Computed values

amorphous SiO2 surface bearing 4.1 OH groups per nm², MoCl5 adsorbed on a full inhibitor layer of (tert-butyl)(dimethylamino)dimethylsilane (bound by SiMe2(tBu)(NMe2) + H* → SiC6H15* + C2H7N; 2.1 per nm²), less one molecule per cell,, 1.45 nm² cell, gas at 10 Pa by transition-state theory on rev-vdW-DF2//r2SCAN+rVV10 (remark: not checked against measurements; one patch of a glass that a learned potential made; the slab has a lower form; with estimated vibrations) → log10 θeq of the intact molecule at 400 °C, neglecting reactions -9.3
bare Ru(0001), trichloro(cyclopentadienyl)hafnium adsorbed on a full inhibitor layer of acetylacetone (enol) (bound by Hacac → C5H7O2* + ½ H2; 2.5 per nm²), 1.57 nm² cell, gas at 10 Pa by transition-state theory on r2SCAN+rVV10 (remark: not checked against measurements; with estimated vibrations) → log10 θeq of the intact molecule at 250 °C, neglecting reactions -7.4
a-Si3N4 with an areal density of 4.3 per nm² for NH2 and 4.3 per nm² for NH, imidazole adsorbed, 1.16 nm² cell, gas at 10 Pa by transition-state theory on rev-vdW-DF2//r2SCAN+rVV10 (remark: not checked against measurements; one patch of a glass that a learned potential made; the slab has a lower form) → log10 θeq of the intact molecule at 250 °C, neglecting reactions -5.1